ωB97M-V//PBE0-D3(BJ) run on gas-phase reaction As(NEt2)3 → As(NHEt)(NEt2)2 + C2H4 (remark: not checked against measurements) finished: activation enthalpy at 298 K (one step) = 264.6 kJ/mol, Gibbs energy of activation at 298 K and 1 bar (one step) = 265 kJ/mol, Gibbs energy of activation at 500 K and 1 bar (one step) = 265 kJ/mol, Gibbs energy of activation at 700 K and 1 bar (one step) = 264 kJ/mol
r²SCAN-D4//ωB97X-D3(BJ) run on gas-phase reaction SiCl3(CH2CH2CH3) + cyclo[OSiH2OSiH2OSiH2] → SiCl2(CH2CH2CH3)(OSiH2OSiH2OSiH2Cl), second reactant: a molecular model of a siloxane ring of three Si; surface modeled: silica (remark: not checked against measurements; part of the path wasn't followed, so the barrier may be higher) finished: activation enthalpy at 298 K (from separated reactants, singlet path) = 116.6 kJ/mol
r²SCAN-D4//PBE0-D3(BJ) run on the gas-phase reaction Al(CH3)3 → Al(CH2)(CH3) + CH4 (remark: the same calculation in ωB97M-V missed its lab check on main-group barriers) finished: activation enthalpy at 298 K (one step) = 299.4 kJ/mol
PBE0-D3(BJ) run on gas-phase reaction SiMe3(OEt) + NH3 → SiMe3(NH2) + EtOH (remark: not checked against measurements; the barrier from the reactants' complex may be much higher) finished: activation enthalpy at 298 K (one step, from separated reactants) = 133.0 kJ/mol, activation entropy at 298 K and 1 bar (one step, from separated reactants) = -158 J/(mol K)
CCSD(T)//PBE0-D3(BJ) run on the gas-phase reaction GeMe4 + HF → GeMe3F + CH4 (remark: not checked against measurements; the barrier from the reactants' complex may be much higher) finished: activation enthalpy at 298 K (one step, from separated reactants) = 158.1 kJ/mol
ωB97M-V//PBE0-D3(BJ) run on gas-phase reaction SiF3(NHEt) → SiHF3 + HN=CHMe (remark: not checked against measurements) finished: activation enthalpy at 298 K (one step) = 301.8 kJ/mol, Gibbs energy of activation at 298 K and 1 bar (one step) = 305 kJ/mol, Gibbs energy of activation at 500 K and 1 bar (one step) = 307 kJ/mol, Gibbs energy of activation at 700 K and 1 bar (one step) = 309 kJ/mol
r²SCAN-D4//PBE0-D3(BJ) run on gas-phase reaction Fe(dmap)2 + H2O → Fe(OH)(dmap) + Hdmap, dmap: 1-dimethylamino-2-propoxo (remark: not checked against measurements; the saddle lies below the separated products; a ground state's spin is unsure; the reactants first form a complex; the barrier from the reactants' complex may be much higher) finished: activation enthalpy at 298 K (one step, from separated reactants) = -27.9 kJ/mol
ωB97M-V//ωB97X-D3(BJ) run on ligand redistribution Zn(C₂H₅)₂(g) + Si₂H₆(g) → ZnH(C₂H₅)(g) + CH₃CH₂SiH₂SiH₃(g) (remark: not checked against measurements) finished: activation enthalpy at 298 K (from separated reactants, singlet path) = 123.1 kJ/mol
PW6B95-D3(BJ)//ωB97X-D3(BJ) run on gas-phase reaction HF + cyclo[CH2SiH2CH2SiH2] → CH3SiH2CH2SiH2F, second reactant: a molecular model of a carbosilane ring of two Si; surface modeled: a low-k organosilicate (remark: not checked against measurements) finished: activation enthalpy at 298 K (from separated reactants, singlet path) = 94.4 kJ/mol
PW6B95-D3(BJ)//ωB97X-D3(BJ) run on gas-phase conversion of ZrCl₄ to ZrCl₃I via protonolysis by HI with release of HCl (remark: the same calculation in ωB97M-V missed its lab check on activation energies) finished: activation enthalpy at 298 K (from separated reactants, singlet path) = 29.9 kJ/mol
r²SCAN-D4//PBE0-D3(BJ) run on the gas-phase reaction AsH2(hmds) → AsH + SiMe3(NHSiMe3), hmds: bis(trimethylsilyl)amido (remark: not checked against measurements; the products need a change of spin) finished: activation enthalpy at 298 K (one step) = 170.4 kJ/mol
PBE0-D3(BJ) run on the gas-phase reaction SnMe3(nPr) → SnHMe3 + propene (remark: not checked against measurements) finished: activation enthalpy at 298 K (one step) = 303.4 kJ/mol, activation entropy at 298 K and 1 bar (one step) = -6 J/(mol K)